the Boltzmann equation for a metal (r2SCAN, scaled by Ziman's formula, with PBEsol's spin-orbit correction) run on Lu3GaN (space group Pm-3m), spin-orbit: if heavy finished: phonon-limited resistivity at 77 K by Ziman's formula in r2SCAN, with any correction for spin-orbit coupling = 4.51 μΩ cm
phonons at Γ and the response to a field (r2SCAN) run on ordered NaInBiSb2.5As0.5 (space group P21/m), temperature: 600, bands: hse06, carriers: electrons, doping: 19 finished: static permittivity, as AMSET was given it = 18.7, polar phonon's effective energy = 12 meV
r2SCAN run on ordered Hf0.25Zr0.5Ti0.25N (space group P4/mmm) finished: formation energy = -1.88 eV per atom
Meep, on r2SCAN with the gap of HSE06 run on zirconium diselenide (ZrSe2) (space group R-3m), gap: HSE06, wavelength: 248, period: 100, width: 30, height: 150 finished: wire-grid extinction ratio at 248 nm = 37.5 dB, wire-grid transmittance at 248 nm = 37 %
r2SCAN run on AgSi2AsP2 (space group Imm2) finished: density = 4.13 g/cm³, energy above competing phases = 38 meV/atom, cohesive energy = 3.74 eV/atom, states at Fermi level = 0.13 per eV per atom
r2SCAN+U run on VP2O6 (space group C2/c) finished: formation energy = -2.44 eV per atom
r2SCAN+U run on CuBe4O4F (space group P3m1) finished: formation energy = -2.71 eV per atom
strained cells' levels (r2SCAN, without spin-orbit coupling) run on Tl2CuCdScTe4 (space group Cm) finished: holes' deformation potential = 1.1 eV
r2SCAN+U run on SrV2O4 (space group P21/c) finished: formation energy = -2.73 eV per atom
r2SCAN+rVV10 run on Ti(SeO3)2 (space group P21/c) finished: magnetic moment = 0.00 μB per atom
r2SCAN run on Sr2AgInP2H2 (space group Pccm) finished: shear modulus = 29 GPa, Young's modulus = 72 GPa
r2SCAN+rVV10 run on Mg2GeS4 (space group Fd-3m) finished: density = 3.06 g/cm³, energy above competing phases = 103 meV/atom, cohesive energy = 3.94 eV/atom